First-principles data

Calculations on wurtzite ZnTe (P63mc) with r2SCAN yield a hole polaron binding energy (Fröhlich model) of 13 meV and a Fröhlich binding energy for electrons of 6 meV.

With r2SCAN, we obtain for MgB7 (Imma, No. 74) a hole polaron binding energy (Fröhlich model) of 44 meV and a Fröhlich binding energy for electrons of 34 meV.